Calculated properties

compound; symmetry; case; method; remark; substitution energy [eV]
TiTaC2; P4/mmm, no. 123; Zr atom occupying a Ta lattice site (Zr_Ta), site fraction 1/8; DFT (r2SCAN); -; -0.1
A15 Mo3Al; -; Ga atom occupying an Al lattice site (Ga_Al), site fraction 1/8; DFT (PBE); -; 0.3
GaAl2N3; P3m1; S substituting for N (site 5 of 6), 1 in 24; MACE-MPA-0 (machine-learned potential); -; 2.4
SnSiGe2; R3m; B substituting for Si, 1 in 7; optB86b-vdW; doubtful: it includes the strain energy of another functional's geometry; 0.9
trigonal Te; P3221; Se substituting for Te, 1 in 27; DFT (PBEsol); doubtful; 0.0
ordered Ge0.25Si0.75; Pmc21, no. 26; In atom occupying a Ge lattice site (In_Ge), site fraction 1/8; DFT (r2SCAN); -; 1.2
TaWO4; P-6m2, no. 187; vanadium atom occupying a Ta lattice site, site fraction 1/4; optB88-vdW; doubtful: it includes the strain energy of another functional's geometry; 0.0
ordered W0.75Mo0.25SeTe; Pmm2, no. 25; Bi atom occupying a Te lattice site (Bi_Te) (next to 1 Mo and 2 W), site fraction 1/8; SevenNet-0 (machine-learned potential); doubtful: it includes the strain energy of another functional's geometry; 0.9
In2Ga4PAs5; Pmm2, no. 25; Zn atom occupying a Ga lattice site (Zn_Ga) (next to 3 As and 1 P), site fraction 1/8; PET-OMat-S (machine-learned potential); -; 0.5
In3AlGa2P3As3; Cm; Ge substituting for Ga, 1 in 8; DFT (PBEsol); doubtful; 1.2
ordered In0.5Ga0.5Se0.75Te0.25; P3m1, no. 156; Hg atom occupying an In lattice site (Hg_In) (site 1 of 2), site fraction 1/8; PBE+D3(BJ); -; 1.0
willemite-II Si3N4; -; Ge atom occupying a N lattice site (Ge_N), site fraction 1/16; PBE+D3; doubtful: it includes the strain energy of another functional's geometry; 7.0